1. Ca4AsSe2Cl [I4/mmm, tetragonal]: PET-OMAD-S (machine-learned potential) formation energy -1.88 eV per atom
2. ZnK4Sb2 [R-3m, rhombohedral], +2% biaxial strain in the (10-10) plane, other dimensions held: vdW-DF-cx energy relative to the unstrained cell 3.886 meV/atom, mean in-plane stress, positive in tension 0.690 GPa